Crystal	System	Theory	Remark	Result
InGaZnO4 (R3m) containing 1.4×10²¹ cm⁻³ of P_Ga defects (11.1% of Ga sites)	crystal with separate Ga and Zn layers, neutral dopants in a periodic supercell, undoped r2SCAN lattice parameters, Cs site symmetry, without SOC	TASK on r2SCAN geometries	the same calculation in HSE06 missed its lab check; another form is close in energy, and other methods may prefer it	optical effective mass along c (undoped host with as many electrons in rigid bands) 1.08 m_e; optical effective mass perpendicular to c (undoped host with as many electrons in rigid bands) 0.531 m_e
hexagonal wurtzite-phase CdSe, space group P6₃mc (No. 186), with Al on 6.25% of the Cd sites (1.1×10^21 cm^-3)	periodic doping, neutral charge state, lattice vectors held at pristine r2SCAN+rVV10 values, SOC off	HSE06 on r2SCAN geometries	this method missed its lab check	optical effective mass along c (undoped host with as many electrons in rigid bands) 0.422 m_e; optical effective mass perpendicular to c (undoped host with as many electrons in rigid bands) 0.454 m_e
Zn2SnO4 (P4122) with Ti on 12.5% of the Zn sites (3.1×10²¹ cm⁻³)	periodic array of neutral dopants, site beside 6 O, at the undoped r2SCAN lattice, no spin-orbit coupling	LAK on r2SCAN geometries	the same calculation in HSE06 missed its lab check; dopant states pin the Fermi level, so the carrier count is an estimate	optical effective mass along c (undoped host with as many electrons in rigid bands) 0.547 m_e; optical effective mass perpendicular to c (undoped host with as many electrons in rigid bands) 0.550 m_e
N-site-doped InN (P63mc, [O]/([O]+[N]) = 6.25%, N_O = 2.0×10²¹ cm⁻³)	neutral dopants in a periodic supercell, undoped r2SCAN lattice parameters, without SOC	TASK on r2SCAN geometries	the same calculation in HSE06 missed its lab check	optical effective mass along c (undoped host with as many electrons in rigid bands) 0.498 m_e; optical effective mass perpendicular to c (undoped host with as many electrons in rigid bands) 0.539 m_e
rutile GeO2 (P42/mnm) with H on 1.04% of the O sites (7.5×10²⁰ cm⁻³)	periodic array of neutral dopants, at the undoped r2SCAN lattice, no spin-orbit coupling	DFT (r2SCAN)	the same calculation in HSE06 missed its lab check	optical effective mass along c (undoped host with as many electrons in rigid bands) 0.357 m_e; optical effective mass perpendicular to c (undoped host with as many electrons in rigid bands) 0.447 m_e
GaAlAs2 (P-4m2) with Zn on 12.5% of the Ga sites (1.4×10²¹ cm⁻³)	ordered alloy, periodic array of neutral dopants, at the undoped r2SCAN lattice, no spin-orbit coupling	HSE06 on r2SCAN geometries	this method missed its lab check	optical effective mass along c (undoped host with as many holes in rigid bands) 0.493 m_e; optical effective mass perpendicular to c (undoped host with as many holes in rigid bands) 0.495 m_e
crystalline GaAlAs2 (P-4m2) with 6.8×10²⁰ cm⁻³ of Si impurities at 6.25% Ga-site occupancy	periodically doped ordered alloy, neutral impurities, r2SCAN cell parameters from before doping, excluding SOC	LAK on r2SCAN geometries	the same calculation in HSE06 missed its lab check	optical effective mass along c (undoped host with as many electrons in rigid bands) 0.395 m_e; optical effective mass perpendicular to c (undoped host with as many electrons in rigid bands) 0.337 m_e
crystalline GaAlAs2 (P-4m2) with 3.4×10²⁰ cm⁻³ of Cd impurities at 3.12% Al-site occupancy	periodically doped ordered alloy, neutral impurities, r2SCAN cell parameters from before doping, excluding SOC	TASK on r2SCAN geometries	the same calculation in HSE06 missed its lab check	optical effective mass along c (undoped host with as many holes in rigid bands) 0.460 m_e; optical effective mass perpendicular to c (undoped host with as many holes in rigid bands) 0.466 m_e